formula, symmetry, case, functional, mean energy to give off all its S as a solid [eV per S atom], maximum weight loss as S [%]
rubidium bismuth zirconium sulfide (RbBiZrS4), #26, species: S, r²SCAN+rVV10, 1.96, 25